zirconium nitride iodide (space group R-3m) | r²SCAN+rVV10 | magnetic moment per atom: 0.00 Bohr magnetons per atom